When Al₂GaInSb₄ [P4̄m2] is calculated with r2SCAN meta-GGA, the harmonic mean of the directional hole effective masses is 0.131 m_0.

We ran DFT (PBEsol) on MoTaN₂ [Pmm2] and found that its V/N is 10.3 Å³/atom.

We ran HSE06 hybrid DFT on Al₂Ga₂As₃Sb [Fmm2] and found that its calculated band gap is 1.34 eV.

We ran MACE-MPA-0 (machine-learned potential) on TiRu3 [P63/mmc] and found that its C44 is 59.31 GPa, its Poisson's ratio (Voigt–Reuss–Hill average) is 0.377, its polycrystalline longitudinal sound velocity is 5.681 km/s, its isotropic aggregate V_S is 2.527 km/s and its θ_D from elastic constants is 350.5 K.